PBEsol gives Ga7P4Sb3 (space group Cm) (Cm-ordered, unlike-pair fraction 48%) (remark: doubtful: it includes the strain energy of another functional's geometry) an energy relative to the Cm order with 52% unlike pairs of -2.409 meV/atom.